DFT results

At the DFT (r2SCAN) level, S diffusion along the Σ9 (114)[1-10] symmetric tilt grain boundary in bcc Mo (remark: this method missed its lab check) shows a migration barrier of the S_Mo–V_Mo complex in the [1-10] direction of 1.06 eV, a migration barrier of the S_Mo–V_Mo complex in the [22-1] direction of 1.86 eV and a sulfur interstitial or interstitialcy migration barrier in the [1-10] direction of 1.32 eV.